Crystal	Space group	Case	Method	Remark	Result
the aqueous cleavage of the Si-N bond of Si(CH3)(NH2)2-NHSiH3 (a cluster model of SiCN) by water	-	3 further explicit waters, in pure water, associative path	ωB97M-V/SMD//B3LYP-D4	this method missed its lab check; ωB97M-V's Si-N barriers are far below those from measured etch rates	Gibbs energy barrier at 25 °C (largest rise from the reactants or any minimum reached first) 76.5 kJ/mol; log10 of the Eyring rate per bond in s⁻¹ (25 °C, in pure water) -0.6
HNEtMe adsorbed on bare CoSi2(111), ending in a Si-Co-Si trilayer	-	coverage 0.91 per nm², intact	r²SCAN+rVV10	-	deformation energy of the surface 0.06 eV; deformation energy of the adsorbate 0.17 eV; interaction energy of the deformed adsorbate and surface -1.80 eV; nonlocal dispersion term of the adsorption energy -0.37 eV
bare Ru(0001)	-	surface Ru atom (bonded to H and 9 Ru, and to Si of the adsorbate; 0.1 Å above the adsorbate-free surface's top heavy atom; one of 6 alike) beside reacted trisilylamine (split into H6NSi3 (on Ru) and 3 × H (on Ru)), coverage 0.99 per nm²	RPBE ΔSCF on r²SCAN+rVV10 geometries	its lab check passed, but had no case like this; other products may be lower	core-level Ru 3d5/2 binding energy (from the Fermi level, calibrated to one measured line) 279.66 eV; core-level Ru 3d5/2 binding-energy shift (relative to the substrate's own line) -0.33 eV
4H-SiC	P6₃mc, hexagonal	C–Sc complex (Cᵢ–Sc_Si), 4H polytype, charge -1, Cs symmetry, local vibrational mode: the 3rd highest of 3, mostly of atoms other than the defect's C, in a phonon gap	HSE06 at r²SCAN's lattice	its lab check passed, but had no case like this	harmonic wavenumber 673 cm-1
gaseous Si(allyl)F3	-	name: (allyl)trifluorosilane	CCSD(T)//ωB97X-D3(BJ)	not checked against measurements; the ion is at best metastable	adiabatic electron affinity -0.83 eV; anion vertical detachment energy 2.52 eV
HfO₂(1̄11) (monoclinic, clean surface)	-	C atom (in C4F5; bonded to 2 F and C) of reacted hexafluorobutadiene (split into C4F5 (on Hf and O) and F (on Hf)), coverage 0.76 per nm²	HSE06 ΔSCF on r²SCAN+rVV10 geometries	not checked against measurements; other products may be lower; less sure, as electrons probably drifted into a level that the hole pulls down	core-level C 1s binding-energy shift (relative to C bonded to 2 F and C in gaseous C4F6) -0.44 eV
polar orthorhombic (Pca21) Hf0.5Zr0.5O2 with Ca on 3.12% of the cation sites and compensating vacancies on 1.56% of the O sites	-	(001) film at +3% biaxial strain, one quasi-random Zr16Hf15CaO63 cell, single domain, axis 1 the long one and 3 along the polarization as counted from fluorite	r²SCAN+rVV10	not checked against measurements	piezoelectric constant d33,f of a clamped film (along its normal) -7.76 pm/V
helium–hafnium neutral-atom pair in isolation	-	lowest electronic state found, head-on collision, by centre-of-mass energy	scalar-relativistic Hartree-Fock	not checked against measurements; lacks spin-orbit coupling, which matters here	distance of closest approach (at 1 eV) 1.892 Å; distance of closest approach (at 3 eV) 1.504 Å; distance of closest approach (at 10 eV) 1.204 Å; distance of closest approach (at 30 eV) 0.938 Å; distance of closest approach (at 100 eV) 0.665 Å
loss of one H atom from adsorbed CCCHCHCCHO to the Mo(111) surface, leaving CCCHCHCCO* and H*	-	-	RPBE//rev-vdW-DF2	-	activation barrier from the adsorbed reactant 0.41 eV
aqueous conversion of [MoO3(H2SiO4)]²⁻ (tetrahedral, singlet, ligand bound by 1 O, protonated at O ×2) to [MoO3(H3SiO4)(OH)]²⁻ (trigonal bipyramidal, singlet, ligand bound by 1 O, protonated at O ×3)	-	balanced by liquid water; ligand, in any protonation state: silicate	ωB97M-V/SMD//B3LYP-D4 with no outer waters	not checked against measurements	standard Gibbs energy change at 25 °C 12.1 kJ/mol
Ir	Fm3̄m, cubic	surface step with line direction [011] on the (100) plane, unreconstructed, one layer high, from the vicinal (3 -1 1) surface with terraces 4.1 Å wide	LDA on rescaled PBEsol geometries	the same calculation in r2SCAN+rVV10 missed its lab check	step formation energy per period 271 meV; step formation energy per length 100.3 meV/Å
amorphous InZnO_x (In/Zn = 1/3)	-	In atom (bonded to 6 O; 3.59 Å from the defect) at interstitial H (charge -1; as H on metal; nearest metals Zn at 1.6 Å, Zn at 1.8 Å, In at 2.2 Å, Zn at 2.6 Å and Zn at 3.4 Å)	HSE06 on r²SCAN geometries	such values missed their lab check, which had only other elements; a learned potential made the glass; usually not the lowest form at this charge; includes a lasting rearrangement of the glass	quadrupole coupling C_Q of ¹¹⁵In 132 MHz
(213̄2) twin interface in hcp Os	-	-	LAK + Landauer transport	the same calculation in r2SCAN missed its lab check	specific resistance 1.13 fΩ m²; mean electron reflection probability 58.8 %; Landauer conductance per area 0.5187 ×10¹⁵ S/m²
amorphous indium gallium zinc oxide with an atomic ratio of In:Ga:Zn = 2:1:1	-	O atom (neighbours Zn at 1.91 Å (which has 4 O), In at 2.09 Å (5 O), In at 2.16 Å (6 O), Ga at 2.31 Å (4 O); 2.34 Å from the defect) at an O vacancy (charge 0; the missing O was bonded to 1 In, 1 Ga and 2 Zn; nearest metals In at 1.5 Å, Ga at 1.8 Å, Zn at 1.8 Å, Zn at 2.8 Å and Ga at 3.7 Å)	DFT-r2SCAN	such values missed their lab check; a learned potential made the glass	quadrupole coupling C_Q of ¹⁷O 2.05 MHz; field-gradient asymmetry η 0.77
conversion of adsorbed WCl₆ and adsorbed SiH₃ into adsorbed WCl₅ and adsorbed SiH₃Cl on Si-terminated tetragonal WSi₂(112)	-	-	rev-vdW-DF2	this method puts whole depositions too far uphill	reaction energy (each species adsorbed separately) -0.33 eV
amorphous GaZnO_x (Ga/Zn = 1/1)	-	Ga atom (with a share of the trapped electrons; neighbours O at 1.88, 1.91 and 2.00 Å; nearest metal Zn at 2.38 Å; 1.34 Å from the defect) at an O vacancy holding one H (charge -1; as H on metal; the missing O was bonded to 2 Ga and 2 Zn; nearest metals Ga at 1.3 Å, Zn at 1.8 Å, Zn at 2.1 Å, Zn at 3.2 Å and Zn at 3.4 Å)	DFT-r2SCAN	not checked against measurements; a learned potential made the glass; metals trap two of the electrons, and in HSE06 such forms are almost never as stable as charge +1; without the cell's charged background, about 0.2 eV higher per unit of positive charge; with the core hole its sign may differ	initial-state Ga 1s binding-energy shift (relative to its element's mean in the defect-free film) -0.50 eV; initial-state Ga 1s binding-energy shift (relative to the same atom without the defect) -0.30 eV